Simulation summary

When W5Ge3 (I4/mcm) is calculated with r²SCAN, the rms displacement along one axis at 298 K (W) is 0.063 Å and the rms displacement along one axis at 298 K (Ge) is 0.067 Å.

We ran r²SCAN on TiW3 (Fm-3m) (at 300 K) and found that its frequency below which heat is carried (50%) is 83 cm-1 and its frequency below which heat is carried (90%) is 132 cm-1.

When BaAg2SnS4 (I222) is calculated with r²SCAN, the percent change of axes for 1 percent of volume (a) is 0.04, the percent change of axes for 1 percent of volume (b) is 0.52 and the percent change of axes for 1 percent of volume (c) is 0.44.

When Sr3GeO5 (I4cm) is calculated with r²SCAN (remark: signs depend on the cell's orientation), the electrons' part of the Pockels coefficient (r13) is 0.15 pm/V, the electrons' part of the Pockels coefficient (r33) is -0.32 pm/V and the electrons' part of the Pockels coefficient (r51) is 0.15 pm/V.